| Compound | Symmetry | System | Theory | Remark | Result |
|---|---|---|---|---|---|
| m-phase HfO₂(010) film between TiN(001) contacts | - | O atom (bonded to 2 Hf at 2.00 to 2.09 Å and 1 Ti at 2.02 Å; 2.7 Å from the defect's centre; 2.0 Å into the monoclinic HfO2(010) from the electrode's outer plane) at an O vacancy (2.2 Å into the monoclinic HfO2(010) from the electrode's outer plane) in a stack | LAK ΔSCF on r2SCAN geometries | atoms' shifts narrowly missed their lab check; one small model of the interface; the stack has a lower, rebuilt form; the shift's zero is unsure by a few tenths of an eV | O 1s core-level shift relative to the mean binding energy 3 to 5.5 Å from the metal in defect-free monoclinic HfO₂(010) -0.67 eV |
| bare MgO(100) surface | - | band of the rock of CH3 bonded to N (the 2nd highest in wavenumber of 3 such; one mode per cell) at the reacting site after the step SiMe3(NMe2) → SiMe3* + NMe2*, supercell cross-section 1.4 nm² | rev-vdW-DF2 | such values missed their lab check in r2SCAN+rVV10; the product may have lower forms | harmonic normal-mode frequency 1101 cm⁻¹ |
| gas-phase dipolar dissociation e⁻ + PtCl₂(CO)₂ → PtCl₂(CO)⁻ + CO⁺ + e⁻ | - | - | CCSD(T)//ωB97X-D3(BJ) | not checked against measurements | thermochemical threshold at 0 K 12.59 eV |
| aminated monoclinic HfO2(001), with 3.8 bridging NH2 and 3.8 bridging OH per nm², then modified (NH2 replaced by Cl: 3.8 per nm²) | - | recoil ejection of HfCl from the surface, kick along the outward normal to the entire HfCl group with the ligands it shares with neighbours, 5 Hf–O and 1 Cl–Hf surface bonds, Hf 2.26 Å beneath the top atom, cell area 1.06 nm², 0 K | RPBE on r2SCAN geometries | not checked against measurements | neutral HfCl removal energy at frozen geometry 17.48 eV |
| amorphous In-Ga-Zn oxide (In:Ga:Zn = 5:1:6) | - | O atom (bonded to 3 In and 1 Zn; 2.71 Å from the defect) at an O vacancy (charge 0; the missing O was bonded to 2 In and 2 Zn; nearest metals In at 1.6 Å, In at 1.9 Å, Zn at 2.3 Å, Zn at 2.7 Å and Zn at 2.9 Å) | LAK on r2SCAN geometries | such values missed their lab check; a learned potential made the glass; the sign means little, as η is near 1 | ¹⁷O QCC (C_Q) 1.23 MHz |
| BaTiO₃ perovskite, Ba site shared with 1 La and 1 K per 8 formula units | - | stress-free Cm structure, most stable atomic arrangement found | DFT (PBEsol) | not checked against measurements | lowest Γ-point optical phonon frequency (40-atom cell, no LO-TO splitting) 75 cm⁻¹; highest optic-mode wavenumber at the Brillouin-zone centre (cell of 40 atoms, LO–TO splitting omitted) 782 cm⁻¹ |
| NbP | I41md | free-standing 1.71 nm diameter [100] nanowire, 48 atoms per repeat, as Nb24P24, 300 K, current along the wire, by projection on atomic spheres | r2SCAN meta-GGA | magnetic here, unlike the bulk, perhaps spuriously | ballistic conductance fraction at undercoordinated sites 67.0 % |
| HfO2/SiO2 on Si(110) | - | O atom (bonded to 1 H at 0.98 Å and 2 Si at 1.73 to 1.86 Å; bonded to the added H; 0.8 Å into the amorphous SiO2 from the Si/SiO2 interface at the channel's lower face) at interstitial H (charge +1; 1.5 Å into the amorphous SiO2 from the Si/SiO2 interface at the channel's lower face) in a stack | r2SCAN ΔSCF on HSE06 geometries | atoms' shifts narrowly missed their lab check; one small model of the interface | EB(O 1s) − mean EB(O 1s, interior of defect-free a-SiO₂ on the upper channel face) 2.34 eV |